{"formula": "gaseous HfH3⁻", "case": "singlet, anion of: hafnium trihydride", "xc": "r2SCAN-D4//ωB97X-D3(BJ)", "remark": "a ground state's spin is unsure", "electronic energy of the triplet relative to the singlet [eV]": 0.10}
{"formula": "alpha-quartz SiO2", "sg": "P3221, No. 154", "case": "pair made of Si-site C and an interstitial Na atom, charge +1", "xc": "r²SCAN", "remark": "such values missed their lab check", "initial-state O 1s binding-energy shift from the perfect crystal (one atom 2.9 Å from the defect's centre) [eV]": 1.31, "initial-state O 1s binding-energy shift from the perfect crystal (one atom 3.0 Å from the defect's centre) [eV]": 1.15, "initial-state O 1s binding-energy shift from the perfect crystal (one atom 3.3 Å from the defect's centre) [eV]": 1.26, "initial-state Si 2p binding-energy shift from the perfect crystal (one atom 3.4 Å from the defect's centre) [eV]": 1.05, "initial-state O 1s binding-energy shift from the perfect crystal (one atom 3.5 Å from the defect's centre) [eV]": 1.25, "initial-state Si 2p binding-energy shift from the perfect crystal (one atom 3.7 Å from the defect's centre) [eV]": 0.94}